crystal	symmetry	theory	result	measured
garnet-type In2Ca3Si3O12	-	r2SCAN shifted to the HSE06 gap	long-wavelength index of refraction 1.75; optical dielectric constant 3.07; real part of the complex refractive index at 589 nm 1.77; constringence 61; photon energy at which the direct absorption coefficient reaches 1 μm⁻¹ 6.34 eV; calculated blueshift of the absorption onset from the bandgap 0.68 eV	refractive index = 1.775 (at 589 nm)
monoclinic Cd2SiP4O14	#15	r2SCAN shifted to the HSE06 gap	long-wavelength index of refraction 1.60; optical dielectric constant 2.57; real part of the complex refractive index at 589 nm 1.61; birefringence Δn at long wavelengths 0.025; Δn at 589 nm 0.026; constringence 76	-
orthorhombic K3IrC6N6	#60	r2SCAN shifted to the HSE06 gap	long-wavelength index of refraction 1.65; optical dielectric constant 2.72; real part of the complex refractive index at 589 nm 1.67; birefringence Δn at long wavelengths 0.012; Δn at 589 nm 0.012; constringence 43	-
monoclinic strontium mercury fluoride (SrHgF5)	#15	r2SCAN shifted to the HSE06 gap	long-wavelength index of refraction 1.88; optical dielectric constant 3.54; real part of the complex refractive index at 589 nm 1.33; birefringence Δn at long wavelengths 0.074; Δn at 589 nm 1.150; photon energy at which the direct absorption coefficient reaches 1 μm⁻¹ 1.54 eV	-
tetragonal strontium calcium iridium oxide (Sr2CaIrO6)	#87	r2SCAN shifted to the HSE06 gap	long-wavelength index of refraction 2.33; optical dielectric constant 5.43; real part of the complex refractive index at 589 nm 2.81; birefringence Δn at long wavelengths 0.037; Δn at 589 nm 0.219; photon energy at which the direct absorption coefficient reaches 1 μm⁻¹ 2.08 eV	-
tetragonal PaCs2TeI5	#107	r2SCAN+rVV10 shifted to the HSE06 gap	long-wavelength index of refraction 2.13; optical dielectric constant 4.54; real part of the complex refractive index at 589 nm 2.36; birefringence Δn at long wavelengths 0.131; Δn at 589 nm 0.229; photon energy at which the direct absorption coefficient reaches 1 μm⁻¹ 2.30 eV	-
Zn2SiO4-III	#62	r2SCAN shifted to the HSE06 gap	long-wavelength index of refraction 1.68; optical dielectric constant 2.82; real part of the complex refractive index at 589 nm 1.70; birefringence Δn at long wavelengths 0.017; Δn at 589 nm 0.019; constringence 53	Zn2SiO4 (willemite, R-3): refractive index = 1.69 (at 589 nm, single value), size of the birefringence = 0.03 (at 589 nm)
cubic francium lithium thallium fluoride (Fr2LiTlF6)	#225	r2SCAN shifted to the HSE06 gap	long-wavelength index of refraction 1.63; optical dielectric constant 2.65; real part of the complex refractive index at 589 nm 1.65; constringence 53; photon energy at which the direct absorption coefficient reaches 1 μm⁻¹ 5.29 eV; calculated blueshift of the absorption onset from the bandgap 0.13 eV	-
monoclinic sodium chromium oxide (Na3CrO4)	#4	r2SCAN+U shifted to the HSE06 gap	long-wavelength index of refraction 1.70; optical dielectric constant 2.91; real part of the complex refractive index at 589 nm 1.76; birefringence Δn at long wavelengths 0.018; Δn at 589 nm 0.032; photon energy at which the direct absorption coefficient reaches 1 μm⁻¹ 2.55 eV	-
CuInSb2S5	Cmc21	r2SCAN shifted to the HSE06 gap	long-wavelength index of refraction 3.27; optical dielectric constant 10.7; real part of the complex refractive index at 589 nm 4.11; birefringence Δn at long wavelengths 0.395; Δn at 589 nm 0.508; photon energy at which the direct absorption coefficient reaches 1 μm⁻¹ 1.85 eV	-
monoclinic calcium tungsten oxide (Ca2WO5)	#5	r2SCAN shifted to the HSE06 gap	long-wavelength index of refraction 1.89; optical dielectric constant 3.58; real part of the complex refractive index at 589 nm 1.93; birefringence Δn at long wavelengths 0.103; Δn at 589 nm 0.116; constringence 32	-
tetragonal mercury cadmium telluride (HgCd3Te4)	#121	r2SCAN+rVV10 shifted to the HSE06 gap	long-wavelength index of refraction 2.85; optical dielectric constant 8.15; real part of the complex refractive index at 589 nm 3.18; birefringence Δn at long wavelengths 0.003; Δn at 589 nm 0.010; photon energy at which the direct absorption coefficient reaches 1 μm⁻¹ 1.18 eV	-
orthorhombic SrTeSe3	#62	r2SCAN+rVV10 shifted to the HSE06 gap	long-wavelength index of refraction 4.59; optical dielectric constant 21.1; real part of the complex refractive index at 589 nm 4.37; birefringence Δn at long wavelengths 1.278; Δn at 589 nm 0.725; photon energy at which the direct absorption coefficient reaches 1 μm⁻¹ 0.62 eV	-
orthorhombic lanthanum titanium selenide (La3TiSe6)	#36	r2SCAN+rVV10 shifted to the HSE06 gap	long-wavelength index of refraction 2.51; optical dielectric constant 6.30; real part of the complex refractive index at 589 nm 2.42; birefringence Δn at long wavelengths 0.079; Δn at 589 nm 0.110; photon energy at which the direct absorption coefficient reaches 1 μm⁻¹ 1.73 eV	-
double perovskite TaScBa2O6	-	r2SCAN shifted to the HSE06 gap	long-wavelength index of refraction 2.06; optical dielectric constant 4.25; real part of the complex refractive index at 589 nm 2.11; constringence 34; photon energy at which the direct absorption coefficient reaches 1 μm⁻¹ 4.90 eV; calculated blueshift of the absorption onset from the bandgap 0.23 eV	-
triclinic C20H22Ag2F12O4S4	#2	r2SCAN+rVV10 shifted to the HSE06 gap	long-wavelength index of refraction 1.68; optical dielectric constant 2.83; real part of the complex refractive index at 589 nm 1.72; birefringence Δn at long wavelengths 0.117; Δn at 589 nm 0.148; constringence 26	-
rhombohedral BaCO3	#160	r2SCAN shifted to the HSE06 gap	long-wavelength index of refraction 1.67; optical dielectric constant 2.78; real part of the complex refractive index at 589 nm 1.68; birefringence Δn at long wavelengths 0.156; Δn at 589 nm 0.164; constringence 62	BaCO3 (aragonite type, Pnma): refractive index = 1.62 (average over the principal directions); BaCO3 (witherite, Pnma): size of the birefringence = 0.148 (at 589 nm, gamma minus alpha)
trigonal ZnSrAsH	#156	r2SCAN shifted to the HSE06 gap	long-wavelength index of refraction 2.87; optical dielectric constant 8.23; real part of the complex refractive index at 589 nm 3.27; birefringence Δn at long wavelengths 0.281; Δn at 589 nm 0.439; photon energy at which the direct absorption coefficient reaches 1 μm⁻¹ 2.32 eV	-
monoclinic Ag2Ba2TeSe2	#12	r2SCAN+rVV10 shifted to the HSE06 gap	long-wavelength index of refraction 2.57; optical dielectric constant 6.62; real part of the complex refractive index at 589 nm 2.94; birefringence Δn at long wavelengths 0.172; Δn at 589 nm 0.312; photon energy at which the direct absorption coefficient reaches 1 μm⁻¹ 1.81 eV	-
orthorhombic barium tin fluoride (BaSnF6)	#67	r2SCAN shifted to the HSE06 gap	long-wavelength index of refraction 1.52; optical dielectric constant 2.32; real part of the complex refractive index at 589 nm 1.53; birefringence Δn at long wavelengths 0.012; Δn at 589 nm 0.012; constringence 80	-
triclinic rubidium titanium oxide (Rb4TiO4)	#2	r2SCAN shifted to the HSE06 gap	long-wavelength index of refraction 1.70; optical dielectric constant 2.90; real part of the complex refractive index at 589 nm 1.73; birefringence Δn at long wavelengths 0.015; Δn at 589 nm 0.015; constringence 36	-
tetragonal LaLiOTe	#129	r2SCAN shifted to the HSE06 gap	long-wavelength index of refraction 2.39; optical dielectric constant 5.73; real part of the complex refractive index at 589 nm 2.54; birefringence Δn at long wavelengths 0.065; Δn at 589 nm 0.084; constringence 13	-
orthorhombic calcium beryllium zirconium nitride (CaBeZr2N4)	#63	r2SCAN shifted to the HSE06 gap	long-wavelength index of refraction 2.72; optical dielectric constant 7.39; real part of the complex refractive index at 589 nm 3.07; birefringence Δn at long wavelengths 0.133; Δn at 589 nm 0.476; photon energy at which the direct absorption coefficient reaches 1 μm⁻¹ 2.16 eV	-
triclinic sodium titanium oxide (NaTi4O8)	#2	r2SCAN+U shifted to the HSE06 gap	long-wavelength index of refraction 2.52; optical dielectric constant 6.34; real part of the complex refractive index at 589 nm 1.99; birefringence Δn at long wavelengths 0.302; Δn at 589 nm 0.405; photon energy at which the direct absorption coefficient reaches 1 μm⁻¹ 1.07 eV	-
Zn2GaPN4	I-4	r2SCAN shifted to the HSE06 gap	long-wavelength index of refraction 2.17; optical dielectric constant 4.70; real part of the complex refractive index at 589 nm 2.21; birefringence Δn at long wavelengths 0.007; Δn at 589 nm 0.008; constringence 36	-
Sr8Sb5Br	I-4	r2SCAN+rVV10 shifted to the HSE06 gap	long-wavelength index of refraction 2.87; optical dielectric constant 8.24; real part of the complex refractive index at 589 nm 3.88; birefringence Δn at long wavelengths 0.052; Δn at 589 nm 0.016; photon energy at which the direct absorption coefficient reaches 1 μm⁻¹ 1.81 eV	-
RbSbH2Cl8	P-1	r2SCAN+rVV10 shifted to the HSE06 gap	long-wavelength index of refraction 1.71; optical dielectric constant 2.91; real part of the complex refractive index at 589 nm 1.74; birefringence Δn at long wavelengths 0.050; Δn at 589 nm 0.051; constringence 25	-
orthorhombic rubidium copper uranium telluride (RbCuUTe3)	#63	r2SCAN+rVV10 shifted to the HSE06 gap	long-wavelength index of refraction 2.66; optical dielectric constant 7.05; real part of the complex refractive index at 589 nm 3.41; birefringence Δn at long wavelengths 0.396; Δn at 589 nm 1.507; photon energy at which the direct absorption coefficient reaches 1 μm⁻¹ 2.02 eV	-
C28H28Cl6Fe2N4O2S2	P-1	r2SCAN+rVV10 shifted to the HSE06 gap	long-wavelength index of refraction 1.79; optical dielectric constant 3.21; real part of the complex refractive index at 589 nm 1.83; birefringence Δn at long wavelengths 0.082; Δn at 589 nm 0.100; constringence 27	-
K2Si4O9	P63/m	r2SCAN shifted to the HSE06 gap	long-wavelength index of refraction 1.60; optical dielectric constant 2.56; real part of the complex refractive index at 589 nm 1.61; birefringence Δn at long wavelengths 0.017; Δn at 589 nm 0.018; constringence 86	K2Si4O9 (amorphous): refractive index = 1.495 (at 589 nm)
orthorhombic cesium cobalt rhodium sulfide (Cs2CoRhS4)	#70	r2SCAN+rVV10 shifted to the HSE06 gap	long-wavelength index of refraction 2.90; optical dielectric constant 8.43; real part of the complex refractive index at 589 nm 2.33; birefringence Δn at long wavelengths 1.189; Δn at 589 nm 0.794; photon energy at which the direct absorption coefficient reaches 1 μm⁻¹ 1.18 eV	-
tetragonal Cu2YDyO2Se2	#99	r2SCAN shifted to the HSE06 gap	long-wavelength index of refraction 2.58; optical dielectric constant 6.67; real part of the complex refractive index at 589 nm 2.76; birefringence Δn at long wavelengths 0.086; Δn at 589 nm 0.141; photon energy at which the direct absorption coefficient reaches 1 μm⁻¹ 2.46 eV	-